Compound & Space group & Case & experiment & Functional & Remark & Result \\
\hline
Li2GeO3 & No. 36 & - & - & PBE+D3(BJ) & doubtful & hole effective mass (harmonic mean over directions) 2.978 m0 \\
ferroelectric LiNbO3 & - & - & - & RPBE & - & hole effective mass (harmonic mean over directions) 2.232 m0 \\
ScPb2BiO6 & Fm-3m & - & - & r²SCAN & doubtful & hole effective mass (harmonic mean over directions) 1.556 m0 \\
TiO2 & No. 225 & cell parameters taken from ZrO2 & unstrained TiO2 (anatase, I41/amd): hole mass 0.8 m_e (298 K) & GGA-PBEsol & - & hole effective mass (harmonic mean over directions) 0.563 m0 \\
YTaO4 & No. 65 & - & - & GGA-PBEsol & - & hole effective mass (harmonic mean over directions) 2.309 m0 \\
In4GaAlN6 & No. 8 & - & - & GGA-PBEsol & doubtful: the gap is so narrow that the bands may be inverted & hole effective mass (harmonic mean over directions) 0.101 m0 \\
RbGeBrI2 & Cm & - & - & r²SCAN & - & hole effective mass (harmonic mean over directions) 0.115 m0 \\
cubic SrTiO3 & Pm-3m & -1% biaxial strain in the (001) plane & - & r²SCAN & doubtful & hole effective mass (harmonic mean over directions) 1.188 m0 \\
PbCd3Se2Te2 & Pm & - & - & GGA-PBE & doubtful & hole effective mass (harmonic mean over directions) 1.416 m0 \\
NaCrO2 & C2/m & - & - & GGA-PBEsol & - & hole effective mass (harmonic mean over directions) 2.313 m0; maximum local spin moment 2.682 μB \\
MgCdHg2Te4 & No. 25 & -1.5% uniaxial deformation along [001] & - & GGA-PBE & doubtful: the gap is so narrow that the bands may be inverted & hole effective mass (harmonic mean over directions) 0.067 m0 \\
KBBF (KBe2BO3F2) & R32 & -2.25% biaxial strain in the (0001) plane & - & r²SCAN & doubtful & hole effective mass (harmonic mean over directions) 1.913 m0 \\
Mg6CdZnO8 & No. 123 & +2% axial strain along [001] at fixed cross-section & - & GGA-PBE & - & hole effective mass (harmonic mean over directions) 0.646 m0 \\
TiWO5 & No. 6 & (001) biaxial strain, ε = +1% & - & GGA-PBEsol & - & hole effective mass (harmonic mean over directions) 1.959 m0; strain energy per atom 3.113 meV atom⁻¹; average in-plane normal stress (+ tensile, − compressive) 4.489 GPa \\
ScAl3B2N6 & P3m1 & at 8 GPa & - & GGA-PBE & - & hole effective mass (harmonic mean over directions) 0.882 m0 \\
CaPb3S2Se2 & No. 166 & - & - & WC & - & hole effective mass (harmonic mean over directions) 0.169 m0 \\
Ga2AlN3 & P3m1 & +4.5% shear strain between [1-100] and [0001] & - & LDA & - & hole effective mass (harmonic mean over directions) 0.464 m0 \\
HfZrTi2O8 & No. 47 & (001) biaxial strain, ε = -2% & - & GGA-PBE & doubtful & hole effective mass (harmonic mean over directions) 2.630 m0 \\
WMo3S8 & No. 187 & cell parameters taken from WMo3Se8 & - & GGA-PBE & - & hole effective mass (harmonic mean over directions) 0.885 m0 \\
thortveitite (Sc2Si2O7) & C2/m & - & - & GGA-PBEsol & doubtful & hole effective mass (harmonic mean over directions) 3.106 m0 \\
ScAlN2 & P-6m2 & - & - & LDA & - & hole effective mass (harmonic mean over directions) 0.402 m0 \\
NaBiO2 & R-3m & - & - & r²SCAN & - & hole effective mass (harmonic mean over directions) 2.491 m0 \\
MgCdZn4O6 & No. 10 & (001) biaxial strain, ε = +1.6% & - & GGA-PBEsol & doubtful & hole effective mass (harmonic mean over directions) 0.721 m0 \\
Ge3SSeTe & No. 156 & - & - & LDA & - & hole effective mass (harmonic mean over directions) 0.434 m0 \\
Sr2PbSnO6 & No. 87 & P = 6 GPa & - & GGA-PBE & doubtful & hole effective mass (harmonic mean over directions) 1.289 m0 \\
Ga4AsP3 & P-43m & +2.4% uniaxial strain along [110], other dimensions held & - & GGA-PBE & - & hole effective mass (harmonic mean over directions) 0.148 m0; strain energy per atom 5.040 meV atom⁻¹; σ (uniaxial, tension positive) 3.242 GPa \\
Ga4Al3N7 & R3m & - & - & LDA & - & hole effective mass (harmonic mean over directions) 0.705 m0 \\
Be3Zn3S4Se2 & No. 8 & +0.5% uniaxial deformation along [001] & - & GGA-PBE & - & hole effective mass (harmonic mean over directions) 0.426 m0; strain energy per atom 0.139 meV atom⁻¹; σ (uniaxial, tension positive) 0.575 GPa \\
Ga3P2As & No. 156 & (0001) biaxial strain, ε = +0.8% & - & GLLB-SC & - & hole effective mass (harmonic mean over directions) 0.196 m0 \\
rutile ZnF2 & P42/mnm & - & - & GGA-PBEsol & doubtful & hole effective mass (harmonic mean over directions) 1.582 m0 \\
GaY2N3 & No. 156 & - & - & GGA-PBE & - & hole effective mass (harmonic mean over directions) 2.345 m0; arithmetic mean of the Voigt and Reuss shear moduli 34.55 GPa; E_Hill 94.20 GPa; C11 163.8 GPa; C12 96.70 GPa \\
HfSnSSe3 & No. 156 & - & - & LDA & - & hole effective mass (harmonic mean over directions) 0.564 m0 \\